{"formula": "MgCoGe", "sg": "P4/nmm, no. 129", "case": "Rh-on-Co substitution, substituted fraction x = 1/8", "xc": "HSE06", "substitutional energy [eV]": -1.56}
{"formula": "TaNb2Mo2Si10", "sg": "Fmmm, no. 69", "xc": "MACE-MPA-0 (machine-learned potential)", "lowest zone-center optical phonon frequency (negative if imaginary) [1/cm]": 96.29}
{"formula": "CdInGaSiAs4", "sg": "I-4", "xc": "HSE06", "cell volume per atom [Å^3/atom]": 24.7}
{"formula": "Cu4ZnCdAl2Te8", "sg": "Amm2, no. 38", "xc": "PET-OMat-S (machine-learned potential)", "polycrystalline transverse sound velocity [km/s]": 1.636, "Debye characteristic temperature from elastic data [K]": 179.8}
{"formula": "ZrAg4", "sg": "I4/m, no. 87", "case": "(110) face, film thickness 9.2 Å", "xc": "v2-sregTM", "D(E) averaged from about 0.2 eV below to about 0.2 eV above E_F [states/eV per atom]": 0.615}
{"formula": "Sn3O4", "sg": "P21/c", "case": "As substituting for O (site 1 of 2), 1 in 16", "xc": "r²SCAN+rVV10", "substitutional energy [eV]": 5.52}
{"formula": "TiMnRh2", "sg": "P4/mmm", "case": "Ni substituting for Mn, 1 in 8", "xc": "PET-OMat-S (machine-learned potential)", "substitutional energy [eV]": 0.45}
{"formula": "Ta2W4CN5", "sg": "P3m1, no. 156", "case": "Ti-on-W substitution (site 1 of 4), 6.25% Ti doping", "xc": "r2SCAN", "a [angstrom]": 2.899, "c-axis lattice parameter [angstrom]": 17.12, "⟨d⟩ from the doped site to its 6 NNs [angstrom]": 2.203, "relative change in mean atomic volume [%]": -0.195}
{"formula": "In2GaBSb4", "sg": "Pm", "xc": "r2SCAN", "D(E) averaged from about 0.4 eV below to about 0.4 eV above E_F [states/eV per atom]": 0.110, "enthalpy of mixing ΔH_mix from the P3m1 end members InBSb2 and InGaSb2 [meV/atom]": 0.679}
{"formula": "SrCa3Sc2Ag8Ge6", "sg": "Fmm2", "xc": "HISS", "computed energy band gap [eV]": 0.00}
{"formula": "In4PAs2Sb", "sg": "I-4, no. 82", "case": "C-on-As substitution (site 2 of 2), substituted fraction x = 1/8", "xc": "r2SCAN", "substitutional energy [eV]": 3.61}
{"formula": "Ag2HfCl6", "sg": "P-31m", "xc": "rVV10", "computed energy band gap [eV]": 2.39}
{"formula": "Rh4LiSn7", "sg": "Imma", "case": "far pair", "xc": "LDA", "D(E) averaged from about 0.4 eV below to about 0.4 eV above E_F [states/eV per atom]": 0.439}
{"formula": "Ni5SnSe2", "sg": "I4/mmm, no. 139", "xc": "LDA", "D(E) averaged from about 0.2 eV below to about 0.2 eV above E_F [states/eV per atom]": 0.540}
{"formula": "SrAl", "case": "film with its surfaces parallel to the (11-20) planes, ~9 Å thick, outermost Al replaced by Sn", "xc": "optB88-vdW", "work function [eV]": 3.44}
{"formula": "D019 Ti3Al", "case": "In-on-Ti substitution, substituted fraction x = 1/18", "xc": "HSE06", "computed energy gap between occupied and unoccupied states [eV]": 0.000}
{"formula": "BaAlSiF", "sg": "P4/nmm, no. 129", "case": "neutral Si monovacancy, 32-site supercell", "xc": "r²SCAN+rVV10", "remark": "doubtful: the moment doesn't fit the electron count, so bands are partly filled on this k-mesh", "computed energy gap between occupied and unoccupied states [eV]": 0.000}
{"formula": "Ti5MnRh4", "sg": "P4/mmm", "xc": "PBEsol", "a [angstrom]": 2.961, "c-axis lattice parameter [angstrom]": 16.05, "density ρ [g/cm^3]": 8.330, "mean NN distance [angstrom]": 2.612, "shortest interatomic contact [angstrom]": 2.529}
{"formula": "Pd2Cu7AlSn2", "sg": "Imm2, no. 44", "xc": "BEEF-vdW", "remark": "doubtful: it includes the strain energy of another functional's geometry", "formation energy [eV atom⁻¹]": -0.14}
{"formula": "stannite Cu2ZnGeSe4", "sg": "I-42m, no. 121", "case": "Te-on-Cu substitution, substituted fraction x = 1/10", "expt.": "undoped Cu2ZnGeSe4 (tetragonal): band gap 1.63 eV", "xc": "HSE06", "computed widest gap in the density of states around E_F [eV]": 0.254, "computed energy gap between occupied and unoccupied states [eV]": 0.000}
{"formula": "TiCu2", "sg": "Cmcm", "case": "(100) surface, 15.7 Å film", "xc": "PBEsol", "D(E) averaged from about 0.4 eV below to about 0.4 eV above E_F [states/eV per atom]": 0.863}
{"formula": "AuCu5Zn2", "sg": "Pbam", "case": "neutral Cu vacancy (site 2 of 3), 32-atom cell, from the pure elements", "xc": "r²SCAN+SOC", "formation energy E_f [eV]": 0.81}
{"formula": "AuCu5AgIn2", "sg": "Cm, no. 8", "xc": "r2SCAN", "computed energy band gap [eV]": 0.00}
{"formula": "thortveitite-type Y2Si2O7", "case": "vanadium-on-Si substitution, substituted fraction x = 1/6", "xc": "TM", "net μ_spin per cell [μ_B]": 1, "largest atomic spin magnetic moment [μ_B]": 0.899}
{"formula": "SrMgSi", "sg": "Pnma, no. 62", "case": "(100) face, film thickness 15.5 Å", "xc": "r²SCAN+rVV10", "EA [eV]": 4.21}
{"formula": "NaTaO3", "sg": "Cmcm, no. 63", "case": "neutral O monovacancy (site 3 of 3), 40-site supercell", "xc": "SCAN+rVV10", "remark": "doubtful: the moment doesn't fit the electron count, so bands are partly filled on this k-mesh", "net μ_spin per cell [μ_B]": 1.339, "largest atomic spin magnetic moment [μ_B]": 0.126}
{"formula": "ThBrCl", "sg": "P21/m, no. 11", "case": "isolated sheet, number of layers: 2", "xc": "rev-vdW-DF2", "work function [eV]": 4.84}
{"formula": "BaCu2Al", "case": "film with its surfaces parallel to the (11-20) planes, slab thickness of about 13 Å, indexed in the ordered cell, Ba atoms nearest the surface replaced with La", "xc": "HSE06", "work function [eV]": 3.84}
{"formula": "Rh2Te", "sg": "P31m, no. 157", "case": "neutral Te monovacancy (site 2 of 2), 27-site supercell", "xc": "r²SCAN+SOC", "D(E) averaged from about 0.4 eV below to about 0.4 eV above E_F [states/eV per atom]": 0.797}
{"formula": "Cu3Au-type TiIr3", "case": "vanadium-on-Ir substitution, substituted fraction x = 1/24", "xc": "PBEsol", "D(E) averaged from about 0.4 eV below to about 0.4 eV above E_F [states/eV per atom]": 0.751}
{"formula": "CuGeAsTe", "sg": "R3m, no. 160", "case": "neutral As self-interstitial, 28-site supercell", "xc": "PBEsol+D3(BJ)", "D(E) averaged from about 0.4 eV below to about 0.4 eV above E_F [states/eV per atom]": 0.383}
{"formula": "MgV2O5", "sg": "Cmcm, no. 63", "xc": "rev-vdW-DF2+U+SOC", "largest atomic spin magnetic moment [μ_B]": 1.033, "maximum absolute site-resolved orbital moment m_orb [μ_B]": 0.013}